First-principles data

crystal	system	theory	remark	Arrhenius activation energy Ea,des for desorption of the intact molecule, T = 250 °C [eV]	log10 of the prefactor of molecular desorption in s⁻¹ at 250 °C	150 °C rate constant for desorption as the intact molecule, as log10(k/s⁻¹)	250 °C rate constant for desorption as the intact molecule, as log10(k/s⁻¹)	350 °C rate constant for desorption as the intact molecule, as log10(k/s⁻¹)
clean Cu(111)	RuO4 adsorbed on a full inhibitor layer of 1,2,4-triazole (bound by triazole → C2H2N3* + ½ H2; 5.4 per nm²), 1.48 nm² supercell	transition-state theory on r2SCAN+rVV10	not checked against measurements; it binds more strongly between the inhibitors; with estimated vibrations	0.37	15.4	11.0	11.8	12.4